{"compound": "CsCaFe4As4", "space_group": "P4/mmm", "method": "r²SCAN", "bulk modulus [GPa]": 47}
{"compound": "CsPbAs", "space_group": "R3m", "method": "r²SCAN+rVV10", "shear modulus [GPa]": 14, "Young's modulus [GPa]": 35}